a reaction intermediate (SiHCl$_3$ + GeH$_2$ → GeH$_3$SiCl$_3$, insertion, gas phase) (S = 0, old bonds retained and new bonds formed, not on the reaction path) was studied in r²SCAN-D4//ωB97X-D3(BJ) (remark: not checked against measurements), where its enthalpy at 298 K with respect to the infinitely separated reactants equals -66.8 kJ mol⁻¹.

An Al$_\text{i}$ center in wurtzite aluminum nitride (P6$_3$mc) (net magnetization 1 μB (q = 0), 0 μB (q = -1), metastable geometry for q = -1) was studied in HSE06 + one-dimensional multiphonon theory (remark: depends on where the coupling is taken; such values missed their lab check badly, and real capture can be far faster), where its electron capture cross section by direct multiphonon emission at 300 K for the defect in charge state 0 equals 9.6e-19 cm², its electron capture cross section by direct multiphonon emission at 150 K for the defect in charge state 0 equals 9.9e-19 cm², its electron capture cross section by direct multiphonon emission at 450 K for the defect in charge state 0 equals 1e-18 cm², its direct multiphonon rate coefficient for electron capture at T = 300 K into the defect with initial charge q = 0 equals 2.1e-11 cm³/s and its E$_σ$ for electron capture near 300 K, initial charge state q = 0 equals 0.00 eV.

Cl on C's site in B4C (Cm) (on the 2a site with 4 B neighbours at a mean 1.56 Å) was studied in DD-RSH-CAM (remark: this charge state isn't settled), where its Cl off-site displacement, q = +3 equals 0.30 Å and its Cl off-site displacement, q = +2 equals 0.30 Å.

A Si dangling bond (backed by two N and one O) with added O (charge -1; 2.7 Å into the amorphous Si4O5N2 from the interface; nearest its centre are O at 0.8 Å, Si at 0.8 Å and N at 2.1 Å) in a stack of (001)Si/Si$_4$O$_5$N$_2$ structure was studied in PBEsol on HSE06 geometries (remark: atoms' shifts narrowly missed their lab check; one small model of the interface), where its defect-induced initial-state Si 2p core-level shift for one atom 3.6 Å from the defect center equals -0.29 eV, its defect-induced initial-state Si 2p core-level shift for one atom 3.7 Å from the defect center equals -0.09 eV, its defect-induced initial-state N 1s core-level shift for one atom 3.8 Å from the defect center equals -0.35 eV, its defect-induced initial-state O 1s core-level shift for one atom 3.9 Å from the defect center equals -0.28 eV, its defect-induced initial-state N 1s core-level shift for one atom 4.2 Å from the defect center equals -1.30 eV and its defect-induced initial-state N 1s core-level shift for one atom 4.4 Å from the defect center equals -0.20 eV.

Sr on Zr's site in monoclinic ZrO2 (P21/c) (net spin 2 μB at charge +2 and 1 μB at charge +1, in a metastable form at charge +1) was studied in r2SCAN meta-GGA (remark: the same atoms are lower as another defect; one charge would lose its carrier to a band; such energies were too low in their lab check), where its vertical emission energy for radiative electron capture at charge state +2 equals 3.79 eV.

an N dangling bond (backed by two Si) with added H near the interface of Si$_3$N$_4$ on the polar faces of Al$_{0.25}$Ga$_{0.75}$N (Si$_3$N$_4$/Al$_{0.25}$Ga$_{0.75}$N interface #2 (N-polar, (000$\bar{1}$)), 4.6 Å on the amorphous Si$_3$N$_4$ side) was studied in r2SCAN meta-GGA (remark: one site in one model; a lower structure may be missing; not checked against measurements), where its energy required to remove the H atom to a free neutral atom at fixed defect charge 0 equals 4.65 eV, its energy gain upon attaching an isolated hydrogen atom with the electron chemical potential at the VBM of Al$_{0.25}$Ga$_{0.75}$N equals 4.65 eV, its hydrogen binding energy referenced to the isolated atom (Fermi energy at the center of the Al$_{0.25}$Ga$_{0.75}$N bandgap, positive if favorable) equals 4.27 eV and its E$_{bind}$(H) (isolated-atom reference, exothermic positive, E$_F$ = E$_{CBM}$ of Al$_{0.25}$Ga$_{0.75}$N) equals 2.82 eV.

Within harmonic transition-state theory on r²SCAN+rVV10//rev-vdW-DF2, the reaction Ru(PhEt)(chd)* → Ru(cyclo[CH2CHCHCHCHCH])(PhEt)* + H* on Ru(10-15) precovered with 1.2 PhEt per nm² (1.69 nm² cell, PhEt: ethylbenzene, chd: 1,3-cyclohexadiene) (remark: the same calculation in rev-vdW-DF2 missed its lab check on clean surfaces' barriers; may be too fast, as any rise to the separated fragments isn't counted) is found to have a log10 of the reactive uptake coefficient at 300 °C, excluding site blocking by the layer of 0.0.

A surface N atom (bonded to 2 H and 2 Si; donating an H bond to Br; 0.8 Å below the adsorbate-free surface's top heavy atom) beside reacted HBr (split into Br (with no bond to the surface) and H (on N)) on amorphous Si3N4 with 4.3 F and 4.3 NH per nm² (coverage 0.86 per nm²) was studied in PBEsol ΔSCF on r²SCAN+rVV10 geometries (remark: its lab check passed, but had no case like this; one small patch, and a learned potential made the glass; the surface is metastable, as it has a lower form; other products may be lower), where its N 1s core-level binding energy (CLBE, from the surface's pre-adsorption vacuum level, aligned to one measured peak) equals 404.55 eV and its N 1s relative binding energy (substrate line set to zero) equals 1.62 eV.

an O vacancy near the o-Hf$_{0.5}$Zr$_{0.5}$O$_2$(100)/a-Al$_2$O$_3$ interface (site bonded to 1 Hf and 2 Zr, 3.3 Å on the orthorhombic Hf$_{0.5}$Zr$_{0.5}$O$_2$ side of interface 1) was studied in HSE06 hybrid DFT (remark: one site in one model; a metastable level; this method missed its lab check), where its CTL (0/-1) relative to the o-Hf$_{0.5}$Zr$_{0.5}$O$_2$ VBM equals 5.22 eV, its trap depth ε(0/-1) below the o-Hf$_{0.5}$Zr$_{0.5}$O$_2$ CBM equals 0.34 eV, its defect level (0/-1) above E$_V$ of a-Al$_2$O$_3$ equals 4.96 eV, its thermodynamic transition level (0/-1), energy below the conduction band minimum of amorphous Al$_2$O$_3$ equals 0.48 eV, its CTL (-1/-2) relative to the o-Hf$_{0.5}$Zr$_{0.5}$O$_2$ VBM equals 5.14 eV and its trap depth ε(-1/-2) below the o-Hf$_{0.5}$Zr$_{0.5}$O$_2$ CBM equals 0.43 eV.

Rh(CH$_2$CHCH$_2$)(CO)$_2$ on the Si-terminated RhSi(011) surface (MnP type, axes b < a < c) with a precoverage of 7.6 Cl per nm² (surface cell area 1.58 nm²) was studied in r²SCAN+rVV10//rev-vdW-DF2 (remark: a rough estimate, and no saddle), where its penetration energy of the molecule through the preadsorbed layer vs. gas phase equals 0.25 eV.

Within HSE06 hybrid DFT, B$_\text{Si}$–S$_\text{O}$ in alpha-quartz silica (P3$_2$21) (charge 0, spin 1/2, about C1 symmetry, nucleus: B with 3 O at 1.37 Å, part of the defect, 2.52 Å from the atom with the most spin) (remark: in a test radical the isotropic part was over 25% off the all-electron value) is found to have a ¹¹B isotropic HFCC of -0.93 MHz and an A$_{dip}$(¹¹B) (A∥ = A$_{iso}$ + 2A_dip) of 0.81 MHz.

Within HSE06 on r²SCAN geometries, an O atom (bonded to 3 Ga at 1.80 to 1.93 Å) in amorphous InGaZnO_x (In/Ga/Zn molar ratio 1/4/1) (pristine, quenched model 7) (remark: such values missed their lab check; a learned potential made the glass) is found to have a ¹⁷O quadrupole coupling C_Q (eQV_zz/h) of 5.55 MHz.

Ga$_\text{Si}$–V$_\text{Si}$ in c-silicon (global-minimum configuration found for each charge state) was studied in DD-r²SCAN (remark: the spin is unsure), where its min eig(P$_{ij}$), elastic dipole tensor, q = -1, E$_F$ − E$_{VBM}$ = 0 (positive for expansion) equals -8.9 eV, its elastic dipole tensor, middle principal component, q = -1, E$_F$ at VBM, positive if the defect expands the lattice equals -2.6 eV and its largest principal value of the elastic dipole tensor in charge state -1 with the Fermi level at the VBM (positive for lattice expansion) equals -2.6 eV.

Within CCSD(T) with measured sublimation enthalpies, the reaction Mo(N(CH3)2)4(g) + 16 H2O(g) → Mo(s) + 8 CO2(g) + 28 H2(g) + 2 N2(g) is found to have a reaction enthalpy at 298 K of 6.67 eV.

Zn migration by the interstitial mechanism in Ta (Im-3m) was studied in optB86b-vdW on r²SCAN geometries (remark: the same calculation in r2SCAN missed its lab check), where its height of the highest saddle point above the substitutional configuration of the diffusing atom equals 3.78 eV.

Within DD-r²SCAN, Si$_\text{As}$–V$_\text{As}$ in zinc-blende gallium arsenide (net magnetization 1 μB (q = -1), 0 μB (q = -2), metastable geometry for q = -1) (remark: one charge is never the lowest (negative U); the pair isn't bound at some charges; such values missed their lab check) is found to have an E$_{abs}$ for electron photoemission to the conduction band from q = -2 (vertical) of 0.88 eV and a vertical emission energy for radiative capture of a hole by the defect in charge state -2 of 0.46 eV.